Calculated properties

SbSe2 (C2/m), (11-5) surface; r2SCAN+rVV10; surface formation energy: 0.36 J m-2
scandium cadmium nitride (Sc$_3$CdN) (Pm$\bar{3}$m, cubic), (210) slab; r2SCAN meta-GGA; surface formation energy: 1.86 J m-2